compound	space group	method	result
monoclinic Au2MgMnO6	C2/c	r2SCAN+U	manganese 3d occupation number per atom 4.8; DOS-weighted average of E − E_VBM over occupied Mn 3d states -3.89 eV; gold 5d occupation number per atom 8.8; DOS-weighted average of E − E_VBM over occupied Au 5d states -3.94 eV; oxygen 2p occupation number per atom 5.0; DOS-weighted average of E − E_VBM over occupied O 2p states -3.37 eV
tetragonal As2LaO2Pd2Pu	P4mm	DFT-r2SCAN	lanthanum 5d occupation number per atom 1.4; barycentre of the filled part of the La 5d band referenced to the Fermi energy -4.20 eV; lanthanum 4f occupation number per atom 0.2; barycentre of the filled part of the La 4f band referenced to the Fermi energy -3.13 eV; plutonium 6d occupation number per atom 1.6; barycentre of the filled part of the Pu 6d band referenced to the Fermi energy -4.29 eV
La4Mg	I4/m	DFT-r2SCAN	lanthanum 5d occupation number per atom 2.5; barycentre of the filled part of the La 5d band referenced to the Fermi energy -0.87 eV; lanthanum 4f occupation number per atom 0.1; barycentre of the filled part of the La 4f band referenced to the Fermi energy -0.55 eV
orthorhombic Ge3Y2Zn2	Cmcm	DFT-r2SCAN	germanium 4p occupation number per atom 3.3; barycentre of the filled part of the Ge 4p band referenced to the Fermi energy -3.34 eV
triclinic Cr3O24P6V	P1	r2SCAN+U	oxygen 2p occupation number per atom 4.9; DOS-weighted average of E − E_VBM over occupied O 2p states -3.37 eV
rhombohedral AsPSn2	R-3m	DFT-r2SCAN	tin 5s occupation number per atom 1.5; barycentre of the filled part of the Sn 5s band referenced to the Fermi energy -6.92 eV; tin 5p occupation number per atom 2.1; arsenic 4s occupation number per atom 1.7; barycentre of the filled part of the As 4s band referenced to the Fermi energy -10.87 eV; arsenic 4p occupation number per atom 3.6
C10H18N2S2	C2/c	r2SCAN+rVV10	sulfur 3p occupation number per atom 4.4; DOS-weighted average of E − E_VBM over occupied S 3p states -1.60 eV
monoclinic GeRh2Sn	P2_1/c	DFT-r2SCAN	rhodium 4d occupation number per atom 8.4; barycentre of the filled part of the Rh 4d band referenced to the Fermi energy -2.57 eV; tin 5s occupation number per atom 1.4; barycentre of the filled part of the Sn 5s band referenced to the Fermi energy -7.56 eV; tin 5p occupation number per atom 2.4; barycentre of the filled part of the Sn 5p band referenced to the Fermi energy -3.35 eV
monoclinic Cr2Ga3N3V4	C2/c	DFT-r2SCAN	vanadium 3d occupation number per atom 3.7; barycentre of the filled part of the V 3d band referenced to the Fermi energy -2.58 eV; chromium 3d occupation number per atom 4.9; barycentre of the filled part of the Cr 3d band referenced to the Fermi energy -2.48 eV; gallium 4s occupation number per atom 1.1; barycentre of the filled part of the Ga 4s band referenced to the Fermi energy -6.82 eV
trigonal LaPt8Y3	P3m1	DFT-r2SCAN	platinum 5d occupation number per atom 8.9; barycentre of the filled part of the Pt 5d band referenced to the Fermi energy -3.55 eV
monoclinic CaCl6K2	C2/m	r2SCAN+rVV10	potassium 3p occupation number per atom 6.0; DOS-weighted average of E − E_VBM over occupied K 3p states -11.21 eV; chlorine 3p occupation number per atom 5.5; DOS-weighted average of E − E_VBM over occupied Cl 3p states -1.24 eV
ScCoGa3	Pm-3m	DFT-r2SCAN	gallium 4p occupation number per atom 2.2; barycentre of the filled part of the Ga 4p band referenced to the Fermi energy -3.89 eV
tetragonal CdHgSe2	P-4m2	r2SCAN+rVV10	mercury 5d occupation number per atom 10; DOS-weighted average of E − E_VBM over occupied Hg 5d states -6.43 eV; cadmium 4d occupation number per atom 10; DOS-weighted average of E − E_VBM over occupied Cd 4d states -8.10 eV; selenium 4p occupation number per atom 5.1; DOS-weighted average of E − E_VBM over occupied Se 4p states -2.27 eV
hexagonal B2LaPt6	P6/mmm	DFT-r2SCAN	boron 2p occupation number per atom 2.5; barycentre of the filled part of the B 2p band referenced to the Fermi energy -5.52 eV
orthorhombic Cu5F12Li	Cmmm	DFT-r2SCAN	copper 3d occupation number per atom 9.0; barycentre of the filled part of the Cu 3d band referenced to the Fermi energy -2.77 eV; fluorine 2p occupation number per atom 5.7; barycentre of the filled part of the F 2p band referenced to the Fermi energy -4.41 eV
Sr3In2Sn9	Immm	DFT-r2SCAN	tin 5p occupation number per atom 2.7; barycentre of the filled part of the Sn 5p band referenced to the Fermi energy -2.99 eV
tetragonal Ce5Ga2Ge	I4/mcm	DFT-r2SCAN	gallium 4p occupation number per atom 2.1; barycentre of the filled part of the Ga 4p band referenced to the Fermi energy -1.38 eV; germanium 4s occupation number per atom 1.3; barycentre of the filled part of the Ge 4s band referenced to the Fermi energy -8.05 eV; germanium 4p occupation number per atom 2.8; barycentre of the filled part of the Ge 4p band referenced to the Fermi energy -1.94 eV
orthorhombic In4S5Se	Pmmn	r2SCAN+rVV10	indium 5s occupation number per atom 0.9; DOS-weighted average of E − E_VBM over occupied In 5s states -6.29 eV; indium 5p occupation number per atom 1.5; selenium 4p occupation number per atom 4.5; DOS-weighted average of E − E_VBM over occupied Se 4p states -2.37 eV; sulfur 3p occupation number per atom 4.7
tetragonal Br4K2Te	I4/mmm	r2SCAN+rVV10	bromine 4p occupation number per atom 5.5; DOS-weighted average of E − E_VBM over occupied Br 4p states -2.52 eV
rhombohedral chrome carbide (Cr3C2)	R-3c	DFT-r2SCAN	chromium 3d occupation number per atom 5.0; barycentre of the filled part of the Cr 3d band referenced to the Fermi energy -2.88 eV; carbon 2p occupation number per atom 3.3; barycentre of the filled part of the C 2p band referenced to the Fermi energy -4.97 eV
orthorhombic Bi2Si2Zr5	Cmce	DFT-r2SCAN	zirconium 4d occupation number per atom 3.2; barycentre of the filled part of the Zr 4d band referenced to the Fermi energy -2.04 eV; silicon 3p occupation number per atom 2.9; barycentre of the filled part of the Si 3p band referenced to the Fermi energy -3.24 eV; bismuth 6s occupation number per atom 1.6; barycentre of the filled part of the Bi 6s band referenced to the Fermi energy -11.54 eV
L12 ScPd3	Pm-3m	DFT-r2SCAN	scandium 3d occupation number per atom 1.7; barycentre of the filled part of the Sc 3d band referenced to the Fermi energy -2.58 eV; palladium 4d occupation number per atom 9.3; barycentre of the filled part of the Pd 4d band referenced to the Fermi energy -2.72 eV
triclinic Bi4Fe3MnO12	P1	r2SCAN+U	iron 3d occupation number per atom 5.7; DOS-weighted average of E − E_VBM over occupied Fe 3d states -5.95 eV; oxygen 2p occupation number per atom 5.1; DOS-weighted average of E − E_VBM over occupied O 2p states -3.11 eV
rhombohedral Cu9Sc2Y	R-3m	DFT-r2SCAN	yttrium 4d occupation number per atom 2.3; barycentre of the filled part of the Y 4d band referenced to the Fermi energy -2.69 eV; scandium 3d occupation number per atom 1.9; barycentre of the filled part of the Sc 3d band referenced to the Fermi energy -2.08 eV; copper 3d occupation number per atom 9.7; barycentre of the filled part of the Cu 3d band referenced to the Fermi energy -3.27 eV